We ran r2SCAN meta-GGA on MgSiN2 (R-3m) and found that its mean atomic volume is 8.4 A^3/atom. When a (101̄1) slab of Tm₂O₂(CN₂) (P3̄m1) is calculated with r2SCAN+rVV10 (remark: 4f levels left out), the depth of the valence band maximum below the vacuum level in semilocal DFT is 6.05 eV and the EA (semi-local DFT) is 1.72 eV.